Calculated properties

r2SCAN predicts that B4PAsSb2 (space group I-42m) (+3% biaxial strain in the (001) plane) has a computed band gap of 0.6 eV.

r2SCAN gives InZn2CuS4 (space group I-42m) (on the lattice of CuZn2GaS4) a computed smallest direct gap of 1.484 eV.